Calculated properties

a-SiO2 slab with 4.1 surface OH per nm², reaction O-H* + CoCp(CO)2 → O-Co(CO)2* + CpH (CoCp(CO)2 = dicarbonyl(cyclopentadienyl)cobalt) at a full inhibitor layer of (dimethylamino)trimethylsilane (bound by SiMe3(NMe2) + H* → SiC3H9* + C2H7N; 2.8 per nm²), less one molecule per cell,, 1.45 nm² supercell, gas pressure 10 Pa by transition-state theory on HSE06-D3(BJ)//r2SCAN+rVV10 (remark: not checked against measurements; one patch of a glass that a learned potential made; the slab has a lower form; with estimated vibrations) -> lg(r_net / s⁻¹) per site, competing pathways excluded, T = 150 °C -22.0, lg(r_net / s⁻¹) per site, competing pathways excluded, T = 250 °C -17.9, lg(r_net / s⁻¹) per site, competing pathways excluded, T = 350 °C -15.0
a-HfO2 slab with 6.7 surface OH per nm², reaction C2H5S2* + H* → ethanedithiol at a full inhibitor layer of 1,2-ethanedithiol (bound by ethanedithiol + OH* → C2H5S2* + H2O; 3.3 per nm²), cell footprint 1.19 nm² by transition-state theory on rev-vdW-DF2//r2SCAN+rVV10 (remark: r2SCAN+rVV10 missed its lab check on layers' densities and losses; one patch of a glass that a learned potential made) -> forward activation energy from the Arrhenius equation at 250 °C 0.63 eV, log10 k_fwd (k_fwd in s⁻¹) at 250 °C 7.6, log10(k_rev/s⁻¹) at 250 °C 11.6, −k_B d ln k_des/d(1/T) of the gaseous product at 250 °C 0.95 eV, log10 k_des (k_des in s⁻¹) for the gaseous product at 250 °C 8.0
clean (100) surface of TiN, reaction MoO2Cl2 → MoO2Cl2* (between the inhibitors) at a full inhibitor layer of isopropanol (bound by iPrOH → C3H7O* + ½ H2; 5.0 per nm²), less one molecule per cell,, cell footprint 1.78 nm² by rev-vdW-DF2//r2SCAN+rVV10 (remark: not checked against measurements; a lower path may exist; the top may be a constrained point on the way into the layer) -> ΔE‡ relative to the separated reactants -0.75 eV, activation energy E_a referenced to the adsorbed state 0.47 eV
Ru(0001) with a (2×2) overlayer of 0.25 ML O in hcp hollow sites, reaction [C6H6N]H* + Ru(EtCp)2 → [C6H6N]Ru(EtCp)* + EtCpH (Ru(EtCp)2 = bis(ethylcyclopentadienyl)ruthenium) at a full inhibitor layer of aniline (bound by aniline → C6H6N* + ½ H2; 4.0 per nm²), less one molecule per cell,, 1.76 nm² supercell, gas pressure 10 Pa by transition-state theory on optB88-vdW//r2SCAN+rVV10 (remark: not checked against measurements; with estimated vibrations) -> lg(r_net / s⁻¹) per site, competing pathways excluded, T = 150 °C -14.0, lg(r_net / s⁻¹) per site, competing pathways excluded, T = 250 °C -11.4, lg(r_net / s⁻¹) per site, competing pathways excluded, T = 350 °C -9.6